Simulation summary

[hybrid DFT (HSE06)] Na2CaMg(PO4)2 (space group P21/c, monoclinic): calculated band gap = 7.18 eV
[hybrid DFT (HSE06)] Ni3Pa2O8 (space group C2/m, monoclinic): calculated band gap = 4.00 eV
[hybrid DFT (HSE06)] Cs4Pa3PuS12 (space group Im-3m, cubic) (remark: HSE06 closes the semilocal gap, though in our runs on magnetic salts it nearly always widened so narrow a gap, so its electrons may have settled in another state): calculated band gap = 0.00 eV
[DFT (r2SCAN)] BaSrAgGe3 (space group Fmmm): calculated band gap = 0.00 eV
[hybrid DFT (HSE06)] MgMnTi(PO4)3 (space group Cc): calculated band gap = 2.79 eV
[hybrid DFT (HSE06)] C10H24AlNO (space group P-1, triclinic): calculated band gap = 5.50 eV
[hybrid DFT (HSE06)] FrCeCuS3 (space group Cmcm, orthorhombic): calculated band gap = 1.79 eV
[r2SCAN+rVV10] AgTeAt (space group C2/m, monoclinic): calculated band gap = 0.43 eV
[DFT (r2SCAN)] 4BS (tetrabasic lead sulfate): calculated band gap = 2.91 eV
[DFT (r2SCAN)] PdAgAu (space group C2): calculated band gap = 0.00 eV
[hybrid DFT (HSE06)] YNpGe2O8 (space group I-4m2, tetragonal): calculated band gap = 2.41 eV
[hybrid DFT (HSE06)] BaCoS2 (space group P21/m, monoclinic): calculated band gap = 2.13 eV
[hybrid DFT (HSE06)] Y2O2(SeO4) (space group I41/acd, tetragonal): calculated band gap = 4.75 eV
[hybrid DFT (HSE06)] K3SiF7 (space group P4/mbm, tetragonal): calculated band gap = 8.43 eV
[hybrid DFT (HSE06)] Au8In2Si (space group Cm, monoclinic): calculated band gap = 0.00 eV
[hybrid DFT (HSE06)] LaB12H12 (space group P31c): calculated band gap = 0.51 eV
[hybrid DFT (HSE06)] Pb(NH3)2Cl2 (space group C2/m, monoclinic): calculated band gap = 4.24 eV
[hybrid DFT (HSE06)] Rb2OsI2Br4 (space group Fmmm, orthorhombic): calculated band gap = 1.27 eV
[hybrid DFT (HSE06)] K2Na2OsO6 (space group C2/m): calculated band gap = 2.52 eV
[hybrid DFT (HSE06)] SnSiP (space group Cmcm, orthorhombic): calculated band gap = 0.00 eV
[hybrid DFT (HSE06)] SrBiO2I (space group Cmcm, orthorhombic): calculated band gap = 3.87 eV
[hybrid DFT (HSE06)] CoTh6Cl15 (space group Im-3m, cubic): calculated band gap = 1.42 eV
[hybrid DFT (HSE06)] CoNi2Cu (space group Pmmm, orthorhombic): calculated band gap = 0.00 eV
[DFT (r2SCAN)] ordered MgTe0.5Se0.5 (space group R-3m, rhombohedral): calculated band gap = 1.07 eV
[r2SCAN+rVV10] LaPS4 (space group P21/m, monoclinic): calculated band gap = 2.43 eV
[DFT (r2SCAN)] Pr4Y11S22 (space group C2/m, monoclinic) (remark: 4f levels left out): calculated band gap = 0.00 eV
[r2SCAN+U] BaMgCrF7 (space group P21/c, monoclinic): calculated band gap = 4.11 eV
[GW (G0W0@r2SCAN)] BaAu2O4 (space group I41/a, tetragonal): calculated band gap = 3.16 eV
[hybrid DFT (HSE06)] V3Te2Se4 (space group P3m1, trigonal): calculated band gap = 0.00 eV
[hybrid DFT (HSE06)] Rb3NdBi2Se6 (space group C2/m) (remark: 4f levels left out): calculated band gap = 2.56 eV
[hybrid DFT (HSE06)] RbCuAuCl6 (space group P1, triclinic): calculated band gap = 2.63 eV
[hybrid DFT (HSE06)] Ba4SeS3 (space group Cmmm): calculated band gap = 2.99 eV